With r²SCAN, we obtain for CuAgSb in I4/mmm, #139 a formation energy of 0.07 eV per atom.
With r²SCAN, we obtain for SrZr(AsO4)2 in P-3m1, #164 a formation energy of -2.34 eV per atom.
Calculations on Sc5IrPt2 in Pbam with r²SCAN yield a formation energy of -1.02 eV per atom.
Calculations on Ag2AsSe2S in Cmc2_1, #36 with r²SCAN+rVV10 yield a formation energy of -0.05 eV per atom.
Calculations on Na3La5Cl18 in P-6, #174 with r²SCAN+rVV10 yield a formation energy of -2.69 eV per atom.
Calculations on Li2HfTiRh2Ge2 in P-4m2, #115 with r²SCAN yield a formation energy of -0.77 eV per atom.
With r²SCAN, we obtain for Sn(SO3)2 in P21/c a formation energy of -1.34 eV per atom.
With r²SCAN, we obtain for MgAu7Al2 in I4/mmm, #139 a formation energy of -0.35 eV per atom.
With r²SCAN+rVV10, we obtain for K5H4Br in R-3m, #166 a formation energy of -0.62 eV per atom.
Calculations on LaInGaSn in Pmmm, #47 with r²SCAN yield a formation energy of -0.56 eV per atom.
With r²SCAN, we obtain for Y4IrInGe4 in C2/m, #12 a formation energy of -0.93 eV per atom.
With r²SCAN, we obtain for Ca2Ir2Sn in C2/c, #15 a formation energy of -0.65 eV per atom.
With r²SCAN, we obtain for ZrNi15In4 in P4/mmm, #123 a formation energy of -0.12 eV per atom.
With r²SCAN, we obtain for ScIn2F6 in P-1, #2 a formation energy of -3.08 eV per atom.
Calculations on Mn5Pd6Cu in Immm, #71 with r²SCAN yield a formation energy of -0.50 eV per atom.
With r²SCAN, we obtain for Zr2Ru5AlB2 in P4/mbm, #127 a formation energy of -0.72 eV per atom.
Calculations on Li4MgGe2S7 in Cc with r²SCAN yield a formation energy of -1.13 eV per atom.
With r²SCAN, we obtain for Ca3NiSn3 in C2/m, #12 a formation energy of -0.65 eV per atom.
Calculations on Cs2TiTe2Se in P-1, #2 with r²SCAN+rVV10 yield a formation energy of -1.26 eV per atom.
With r²SCAN, we obtain for BaIn in Cmmm, #65 a formation energy of -0.55 eV per atom.
Calculations on BaH2Te2O8 in P2_1/c, #14 with r²SCAN yield a formation energy of -1.46 eV per atom.
Calculations on Y3CuSe6 in P2_1/m, #11 with r²SCAN yield a formation energy of -1.67 eV per atom.
With r²SCAN+rVV10, we obtain for Cs2NaPbBr5 in Cmc2_1, #36 a formation energy of -1.65 eV per atom.
With r²SCAN, we obtain for Mg2CoNiAs2 in Ibam, #72 a formation energy of -0.46 eV per atom.